DFT results

a-InGaZnO4 cooled at a rate of 270 × 10¹² K/s, In atom (neighbours O at 2.10, 2.15, 2.21, 2.26 and 2.29 Å; H at 1.85 Å; nearest metal In at 3.07 Å; 1.85 Å from the defect) at interstitial H (charge -1; as H on metal; nearest metals In at 1.8 Å, In at 1.9 Å, In at 2.6 Å, Zn at 3.2 Å and In at 3.6 Å) by r2SCAN (remark: not checked against measurements; a learned potential made the glass; usually not the lowest form at this charge; without the cell's charged background, about 0.2 eV higher per unit of positive charge; with the core hole its sign may differ) -> initial-state contribution to the In 1s binding energy shift from the average over In atoms in the defect-free film 0.33 eV, initial-state contribution to the In 1s binding energy shift, referenced to the same atom with no defect present -0.15 eV